crystal, space group, theory, remark, alloy formation enthalpy from the Cm parent compounds PbGe₃SSe₃ and PbGe₃STe₃ [meV/atom]
PbGe₃STe₂Se, Cm, PBEsol, doubtful: the cell and its end members may not have kept one structure, 4.619